{"formula": "HfZrO4", "sg": "Pc", "case": "vacancy of O next to a vacancy of Zr, on the O site with 1 Hf + 2 Zr neighbours at a mean 2.11 Å, net spin 0 μB at charge 0 and 1 μB at charge -1", "xc": "DD-r2SCAN", "remark": "one charge is never the lowest (negative U); the carrier changes its orbital on the way; the host also self-traps holes; from an extrapolated curve; such barriers missed their lab check, and real ones can be far lower", "Marcus activation energy for hole capture by the defect in charge state -1 [eV]": 0.24}